Co<sub>4</sub>PdPt<sub>3</sub> in P-6m2; EAM (force field); shear modulus (Hill average) 57.94 GPa; Young's modulus (Hill average) 160.3 GPa; elastic constant C11 328.7 GPa; elastic constant C12 216.2 GPa; elastic constant C13 174.3 GPa; elastic constant C33 288.4 GPa
NbCo<sub>2</sub>NiSi<sub>5</sub> in P3m1, uniaxial ε_[1-100] = +1.5%, ε<sub>⊥</sub> = 0; MS1; density of states within about 0.2 eV of the Fermi level 0.222 states/eV per atom
Mg2SnSiN4 in I-4, -4.5% biaxial strain in the (001) plane, other dimensions held; vdW-DF2; energy relative to the unstrained cell 53.66 meV/atom; mean in-plane stress, positive in tension -16.12 GPa
TaWCo3Cu in R3m; MACE-MPA-0 (machine-learned potential); lowest optical phonon at the zone centre (negative if imaginary) 18.73 cm⁻¹
Cr5Mn in Cmmm; PET-OMat-S (machine-learned potential); bulk modulus 181 GPa
Lu<sub>3</sub>Ga<sub>2</sub>Al<sub>2</sub>N<sub>7</sub> in R3m; PET-OMat-S (machine-learned potential); formation energy -1.08 eV per atom
BiN<sub>2</sub>F<sub>5</sub> in Immm; G0W0+BSE; binding energy of the lowest direct exciton 3.677 eV; energy of the lowest bright exciton 4.325 eV; refractive index at 589 nm with excitons 1.434
CaMn<sub>2</sub>O<sub>3</sub> in Immm; r2SCAN meta-GGA; density 4.612 g/cm³; mean distance to the nearest neighbour 2.219 Å; lattice constant a 3.212 Å; lattice constant b 4.627 Å; lattice constant c 9.590 Å; mean distance from the Mn site to its 4 nearest neighbours 2.228 Å